Computed values

[r2SCAN+rVV10] magnesium rhodium bismuth oxide MgRh2BiO6 (R3), C at the O position (3-fold site), 1 in 24: mean density of states in a window of roughly ±0.4 eV centred on EF = 0.257 states/eV per atom
[hybrid DFT (HSE06)] gold indium antimonide Au7In6Sb2 (P-3m1), neutral Au vacancy (site 2 of 4), 45-atom cell: mean density of states in a window of roughly ±0.4 eV centred on EF = 0.345 states/eV per atom
[DFT (r2SCAN)] potassium platinum phosphide K4PtP2 (R-3m), neutral P vacancy, 28-atom cell: mean density of states in a window of roughly ±0.4 eV centred on EF = 0.671 states/eV per atom
[r2SCAN+rVV10] Hf-Mn-Zn compound Hf6MnZn5 (Immm): mean density of states in a window of roughly ±0.4 eV centred on EF = 0.423 states/eV per atom